DFT results

- amorphous Hf–Lu–O–N (24.6 at.% Hf, 16.4 at.% Lu, 29.5 at.% O and 29.5 at.% N): r²SCAN+rVV10 (remark: a learned potential made the glass) phonon heat capacity C<sub>v</sub>(100 K) in the harmonic approximation 0.112 J/(g K), phonon heat capacity C<sub>v</sub>(150 K) in the harmonic approximation 0.157 J/(g K), phonon heat capacity C<sub>v</sub>(200 K) in the harmonic approximation 0.192 J/(g K), phonon heat capacity C<sub>v</sub>(250 K) in the harmonic approximation 0.219 J/(g K), phonon heat capacity C<sub>v</sub>(300 K) in the harmonic approximation 0.238 J/(g K), phonon heat capacity C<sub>v</sub>(400 K) in the harmonic approximation 0.262 J/(g K)
- amorphous Li–O–Ge (20 at.% Li, 56.7 at.% O and 23.3 at.% Ge): r²SCAN+rVV10 (remark: a learned potential made the glass) phonon heat capacity C<sub>v</sub>(500 K) in the harmonic approximation 0.789 J/(g K), phonon heat capacity C<sub>v</sub>(600 K) in the harmonic approximation 0.822 J/(g K)
- amorphous SiC<sub>4</sub> (2.629 g/cm3): r²SCAN+rVV10 (remark: a learned potential made the glass) phonon heat capacity C<sub>v</sub>(500 K) in the harmonic approximation 1.12 J/(g K), phonon heat capacity C<sub>v</sub>(600 K) in the harmonic approximation 1.24 J/(g K)
- amorphous CoYAlB (atomic ratio Co:Y:Al:B = 68:19:7:6): r²SCAN (remark: a learned potential made the glass) phonon heat capacity C<sub>v</sub>(100 K) in the harmonic approximation 0.239 J/(g K), phonon heat capacity C<sub>v</sub>(150 K) in the harmonic approximation 0.311 J/(g K), phonon heat capacity C<sub>v</sub>(200 K) in the harmonic approximation 0.349 J/(g K), phonon heat capacity C<sub>v</sub>(250 K) in the harmonic approximation 0.370 J/(g K), phonon heat capacity C<sub>v</sub>(300 K) in the harmonic approximation 0.384 J/(g K), phonon heat capacity C<sub>v</sub>(400 K) in the harmonic approximation 0.398 J/(g K)
- amorphous Ge26Si7Te67: r²SCAN+rVV10 (remark: a learned potential made the glass) phonon heat capacity C<sub>v</sub>(100 K) in the harmonic approximation 0.178 J/(g K), phonon heat capacity C<sub>v</sub>(150 K) in the harmonic approximation 0.203 J/(g K), phonon heat capacity C<sub>v</sub>(200 K) in the harmonic approximation 0.215 J/(g K), phonon heat capacity C<sub>v</sub>(250 K) in the harmonic approximation 0.221 J/(g K), phonon heat capacity C<sub>v</sub>(300 K) in the harmonic approximation 0.225 J/(g K), phonon heat capacity C<sub>v</sub>(400 K) in the harmonic approximation 0.229 J/(g K)
- amorphous CoFeTiB (atomic ratio Co:Fe:Ti:B = 55:25:10:10): r²SCAN (remark: a learned potential made the glass) phonon heat capacity C<sub>v</sub>(100 K) in the harmonic approximation 0.239 J/(g K), phonon heat capacity C<sub>v</sub>(150 K) in the harmonic approximation 0.329 J/(g K), phonon heat capacity C<sub>v</sub>(200 K) in the harmonic approximation 0.379 J/(g K), phonon heat capacity C<sub>v</sub>(250 K) in the harmonic approximation 0.409 J/(g K), phonon heat capacity C<sub>v</sub>(300 K) in the harmonic approximation 0.427 J/(g K), phonon heat capacity C<sub>v</sub>(400 K) in the harmonic approximation 0.447 J/(g K)
- amorphous Zr32Si17Te51 oxide: r²SCAN+rVV10 (remark: a learned potential made the glass) phonon heat capacity C<sub>v</sub>(100 K) in the harmonic approximation 0.189 J/(g K), phonon heat capacity C<sub>v</sub>(150 K) in the harmonic approximation 0.274 J/(g K), phonon heat capacity C<sub>v</sub>(200 K) in the harmonic approximation 0.338 J/(g K), phonon heat capacity C<sub>v</sub>(250 K) in the harmonic approximation 0.387 J/(g K), phonon heat capacity C<sub>v</sub>(300 K) in the harmonic approximation 0.424 J/(g K), phonon heat capacity C<sub>v</sub>(400 K) in the harmonic approximation 0.473 J/(g K)
- amorphous SiC<sub>1.917</sub>N<sub>1.25</sub> (2.791 g/cm3): r²SCAN+rVV10 (remark: a learned potential made the glass) phonon heat capacity C<sub>v</sub>(100 K) in the harmonic approximation 0.142 J/(g K), phonon heat capacity C<sub>v</sub>(150 K) in the harmonic approximation 0.292 J/(g K), phonon heat capacity C<sub>v</sub>(200 K) in the harmonic approximation 0.444 J/(g K), phonon heat capacity C<sub>v</sub>(250 K) in the harmonic approximation 0.586 J/(g K), phonon heat capacity C<sub>v</sub>(300 K) in the harmonic approximation 0.711 J/(g K), phonon heat capacity C<sub>v</sub>(400 K) in the harmonic approximation 0.913 J/(g K)